At the r2SCAN meta-GGA level, ZrCrB2 [Amm2, orthorhombic] shows a principal component of the electric field gradient at the zirconium site of 2.90 ×10²¹ V/m², a Zr-site field-gradient asymmetry parameter of 0.90, an absolute value of eQV_zz/h at the zirconium nucleus of 12.4 MHz, a position of the highest-frequency peak in the zirconium NQR spectrum of 3.32 MHz, a principal component of the electric field gradient at the chromium site of 2.11 ×10²¹ V/m² and a Cr-site field-gradient asymmetry parameter of 0.29. At the r2SCAN meta-GGA level, CrCoRu [P21/m, monoclinic] shows a V/N of 12.4 Å3/atom. In experiments on Ho2Si2O7 (P-1), the density is 6110 kg/m³ (293 K). At the r2SCAN meta-GGA level, alpha-Ho2Si2O7 shows a modulus of elasticity in shear of 57.3 GPa, an E of 151 GPa, a ν of 0.32, a density ρ of 6.39 g/cm³, a hydrostatic bulk modulus of 138 GPa and an elastic anisotropy index Aᵁ of 1.3. At the r2SCAN+rVV10 level, C4H12CuN2O4 [P21/c, monoclinic] shows an electron effective mass mn* (density of states) of 6.4 m_0, an effective density of states in the conduction band at 300 K of 4e+20 per cm³, an energy of the next same-spin conduction band above the lowest conduction band of 0.00 eV, an energy of the opposite-spin conduction band minimum above the CBM of 2.37 eV, a mh* of 7.7 m_0 and a valence-band density-of-states effective mass of 7.4 m_0. According to r2SCAN meta-GGA, Sc6Rh2Au [Immm, orthorhombic] has a Fermi-level density of states g(EF) in the presence of SOC of 0.84 per eV per atom. According to r2SCAN meta-GGA, LuHfF7 [P21, monoclinic] has a principal component of the electric field gradient at the lutetium site of 10.7 ×10²¹ V/m², a Lu-site field-gradient asymmetry parameter of 0.39, an absolute value of eQV_zz/h at the lutetium nucleus of 905 MHz, a position of the highest-frequency peak in the lutetium NQR spectrum of 191 MHz, a principal component of the electric field gradient at the hafnium site of -5.38 ×10²¹ V/m² and a Hf-site field-gradient asymmetry parameter of 0.94. At the r2SCAN+rVV10 level, Ca3Bi2O [Cmcm, orthorhombic] (remark: metallic, and in good metals electrons carry most of the heat) shows a Pugh's ductility index (B/G) of 1.76, a P-wave velocity VP of 3.71 km s⁻¹, a S-wave velocity VS of 2.11 km s⁻¹, a Debye velocity of 2.34 km s⁻¹, a θD of 234 K and a minimum lattice thermal conductivity of 0.50 W/m-K. According to r2SCAN meta-GGA, AgTiF5 [Immm, orthorhombic] has an electron effective mass mn* (density of states) of 7.0 m_0, an effective density of states in the conduction band at 300 K of 4.7e+20 per cm³, an energy difference between the first and second conduction bands of 0.10 eV, a mh* of 2.8 m_0, a valence-band density-of-states effective mass of 7.0 m_0 and a valence-band effective DOS at 300 K of 4.7e+20 per cm³. At the r2SCAN meta-GGA level, RuRhInSn [Pmmm, orthorhombic] shows a 4d-projected electron count per Ru site in the occupied bands of 7.6, a barycentre of the filled part of the Ru 4d band referenced to the Fermi energy of -2.46 eV, a 4d-projected electron count per Rh site in the occupied bands of 8.5, a barycentre of the filled part of the Rh 4d band referenced to the Fermi energy of -2.85 eV, a 5s-projected electron count per In site in the occupied bands of 1.0 and a barycentre of the filled part of the In 5s band referenced to the Fermi energy of -7.24 eV. Experimentally, LiPO3 (phase not stated) has a density of 2.461 g/cm³. At the r2SCAN meta-GGA level, LiPO3 [P21/c, monoclinic] shows an E_above_hull of 0.0 meV atom⁻¹, an atomization energy per atom of 5.15 eV per atom and a density ρ of 2.40 g/cm³. According to r2SCAN meta-GGA, CsRbK2H4 [I4/mmm, tetragonal] has a r2SCAN Eg w/o SOC of 2.71 eV. At the r2SCAN+U level, Bi2CuFeO6 [R3, rhombohedral] shows a theoretical energy gap of 0.53 eV. According to HSE06 hybrid DFT, KCdAsBr6 [P312] has a theoretical minimum direct band gap of 3.80 eV, a theoretical Eg (with SOC) of 3.64 eV and a theoretical SOC-corrected minimum direct gap of 3.66 eV. According to r2SCAN+rVV10, RbZnInAs2 [C2/m, monoclinic] has a hole mass along the b-axis of 0.20 m_0, an a-axis hole effective mass of 2.7 m_0 and a mh* (⊥ ab plane) of 13 m_0. According to r2SCAN meta-GGA, YMgGa2 [P4/mmm, tetragonal] has a ΔHf of -0.50 eV per atom. At the r2SCAN+rVV10 level, Ba3CeS7 [Imm2, orthorhombic] shows an E_above_hull of 6 meV atom⁻¹, an atomization energy per atom of 4.93 eV per atom and a density ρ of 4.25 g/cm³. According to r2SCAN meta-GGA, ordered Ba0.75Ca0.25Zn [P4/mmm, tetragonal] has an electronic density of states at the Fermi level N(EF) of 0.77 per eV per atom. At the r2SCAN+rVV10 level, Th6RuTe2 [P-62m, hexagonal] shows a theoretical Eg (with SOC) of 0.00 eV. According to r2SCAN meta-GGA, Rb3U2PuO9 [P-3m1, trigonal] has a minimum U–O interatomic distance of 2.09 Å, a minimum Pu–O interatomic distance of 2.24 Å and a minimum Rb–O interatomic distance of 3.06 Å. According to r2SCAN meta-GGA, UNi2Si2 [I4/mmm, tetragonal] has an unscreened Drude plasma frequency ħω_p of 3.34 eV, a minimum unscreened ħω_p over polarizations of 2.49 eV, a lowest bulk plasmon energy of 17.44 eV, a LSPR quality factor −ε′/ε″ (λ = 633 nm) of 0.09, an αs (opaque sample) of 46 % and a T_vis of a 10 nm film of 32 %. According to r2SCAN meta-GGA, ScRu2Al2 [P4/mbm] has a mean Bader effective charge QB of Sc of 1.45 e, a mean Bader effective charge QB of Ru of -2.40 e and a mean Bader effective charge QB of Al of 1.67 e. As measured, PbCN2 (Pnma) has a density of 6.8 g/cm³. According to r2SCAN+rVV10, PbCN2 [Pnma, orthorhombic] has an E_above_hull of 53 meV atom⁻¹, an atomization energy per atom of 5.07 eV per atom, a density ρ of 6.61 g/cm³ and an E_form (SOC) of 0.099 eV per atom. At the r2SCAN meta-GGA level, Sc2Ru3Ir [P63/mmc, hexagonal] shows a reflectivity at 450 nm of 61 %, a reflectivity at 550 nm of 65 %, a reflectivity at 633 nm of 67 % and a reflectivity at 650 nm of 67 %. According to r2SCAN meta-GGA, Li5IrO6 [C2/m, monoclinic] has a 5d-projected electron count per Ir site in the occupied bands of 5.9, a barycentre of the filled part of the Ir 5d band referenced to the Fermi energy of -5.83 eV, a 2p-projected electron count per O site in the occupied bands of 5.0 and a barycentre of the filled part of the O 2p band referenced to the Fermi energy of -2.81 eV. According to r2SCAN+rVV10, AgGa4S7 [Pmn21, orthorhombic] has an Ag magnetic moment of 0.06 μB. According to r2SCAN+rVV10, BaZrS3 [P63/mmc] has an electron effective mass mn* (density of states) of 0.16 m_0, an effective density of states in the conduction band at 300 K of 1.7e+18 per cm³, an energy difference between the first and second conduction bands of 1.82 eV, a mh* of 1.1 m_0, a valence-band density-of-states effective mass of 1.5 m_0 and a valence-band effective DOS at 300 K of 4.6e+19 per cm³. According to r2SCAN meta-GGA, CrB-type HfNi has an ε1 at 633 nm of -0.93 and an imaginary part of the dielectric constant at a wavelength of 633 nm of 19. According to r2SCAN meta-GGA, Ir3GeB [P21/m, monoclinic] has a theoretical Eg (with SOC) of 0.00 eV. According to r2SCAN meta-GGA, CaGa6Al2 [Immm] has a ΔHf of -0.13 eV per atom. According to r2SCAN+rVV10, C28H28N2O4 [P-1, triclinic] has an E_above_hull of 210 meV atom⁻¹, an atomization energy per atom of 4.99 eV per atom and a density ρ of 1.40 g/cm³. At the r2SCAN+rVV10 level, C4H16Cl4N2O2Pd [P21/c] shows an electron effective mass m* of 48.00 m_0. According to r2SCAN meta-GGA, CuAu3Zn [C2/c, monoclinic] has a mean Bader effective charge QB of Cu of 0.36 e, a mean Bader effective charge QB of Au of -0.34 e and a mean Bader effective charge QB of Zn of 0.67 e.